At the SCAN level, Cr<sub>3</sub>Si (Fm-3m) (remark: doubtful) shows a near-Fermi-level density of states (DOS, window half-width ≈ 0.4 eV) of 0.444 states/eV per atom, a spin polarisation of the electronic states near the Fermi level of -89.63 % and a largest atomic spin magnetic moment of 1.776 μB.
At the DFT (PBE) level, LaCu<sub>2</sub>Ge<sub>2</sub>(100) surface (I4/mmm) (8.4 Å thick film) (remark: doubtful: it includes the strain energy of another functional's geometry) shows a surface energy of 1.2 J/m2.
At the RPBE level, the P<sub>S</sub> defect in a sheet of WS<sub>2</sub> (1 out of 24) (remark: doubtful) shows a total spin moment m<sub>s</sub> of the cell of 0.144 μB and a largest atomic spin magnetic moment of 0.012 μB.
At the PET-MAD-S 1.6 (machine-learned potential) level, chalcopyrite CuInSe<sub>2</sub>(110) surface (I-42d) (10.2 Å thick film) shows a surface energy of 0.4 J/m2.